Calculated properties

1. amorphous hydrogenated silicon carbide (a-SiC:H) containing 42 at.% hydrogen (Si40C44H60 model), reaction Si-C + HBr → Si-Br + H-C of one molecule with one Si-C bond, one 1.88 Å Si–C bond picked for a low transition state, attacked Si bonded to 3 C and 1 Si, leaving C bonded to 2 H and 2 Si at 111°, 111° and 112° to the bond: PBE0-D3(BJ) on r2SCAN+rVV10 geometries (remark: the same calculation in r2SCAN+rVV10 missed its lab check on reaction energies; the glass is a bond-switching model) Δ_rE relative to the infinitely separated molecule and glass, negative if exoergic -0.76 eV
2. Al(C2H5)Br(ads) → Al(C2H5)(ads) + Br(ads) on Al-terminated D023-ZrAl3(110): rev-vdW-DF2 (remark: this method puts whole depositions too far uphill) ΔE_rxn (species adsorbed separately) -0.10 eV
3. decomposition of adsorbed Al(Me-amd)(CH3) to adsorbed Al(Me-amd) and CH3 fragments on the Al/Ru termination of RuAl(110), Me-amd: N,N'-dimethylacetamidinate: RPBE//rev-vdW-DF2 (remark: this method puts whole depositions too far uphill) ΔE_rxn (species adsorbed separately) -0.34 eV
4. surface reaction SiH4* → SiH3* + H* over MnP-structured RhSi(011), Si-terminated, axes b < a < c, with a preadsorbed Cl density of 8.8 per nm², slab area 1.58 × 10⁻¹⁴ cm² per cell: optB88-vdW//rev-vdW-DF2 (remark: not checked against measurements) ΔE_rxn (species adsorbed separately) -0.73 eV
5. step in which adsorbed Ni(CH2CHCH2) and adsorbed O react to give adsorbed Ni(CH2CHCH) and adsorbed OH on Ni(111): RPBE//rev-vdW-DF2 (remark: this method puts whole depositions too far uphill) ΔE_rxn (species adsorbed separately) 0.84 eV
6. reaction Pt(CH2CHCH2)* + H* → Pt* + CH3CHCH2* on Pt(111): RPBE//rev-vdW-DF2 (remark: this method puts whole depositions too far uphill) ΔE_rxn (species adsorbed separately) 0.49 eV
7. otherwise H-terminated InN(0001), reaction CH3* + H* → CH4(g) (recombinative desorption) at two neighbouring top atoms (In-CH3 and In-H), H-covered to 0.75 monolayer, 1.30 nm² periodic surface cell: r2SCAN+rVV10 (remark: not checked against measurements) E_rxn to fully separated products 0.44 eV
8. reaction CH4* → CH3* + H* on Si-terminated tetragonal MoSi2(112) precovered with 6.5 CH3 per nm², slab area 1.24 × 10⁻¹⁴ cm² per cell: RPBE//rev-vdW-DF2 (remark: not checked against measurements; the surface itself rearranges; the layer rearranges into a higher form than its reference, and a lower one may exist; an adsorbed state may be short-lived; the layer has a lower arrangement that the search missed; may include a further rebuilding of the surface) ΔE_rxn (species adsorbed separately) 1.40 eV
9. elementary step cyclo[CCCHCHCH]_ads → CHCHCHCC_ads at the Hf/N-terminated HfN(100) surface: r2SCAN+rVV10//rev-vdW-DF2 (remark: not checked against measurements) ΔE_rxn (species adsorbed separately) 0.53 eV
10. CH2CHCHC(a) → CHCHCHC(a) + H(a) on the Ir(100) facet: optB88-vdW//rev-vdW-DF2 (remark: not checked against measurements) ΔE_rxn (species adsorbed separately) -0.33 eV
11. Ti(cyclo[CCHCHCHCH])* → Ti* + cyclo[CCHCHCHCH]* on N/Ti-terminated TiN(100): optB88-vdW//rev-vdW-DF2 (remark: this method puts whole depositions too far uphill) ΔE_rxn (species adsorbed separately) 2.30 eV
12. the reaction SiH3SiH* → SiH3* + SiH* on Sc/Si-terminated ScSi(010) (axes c < a < b): RPBE//rev-vdW-DF2 (remark: not checked against measurements) ΔE_rxn (species adsorbed separately) -0.53 eV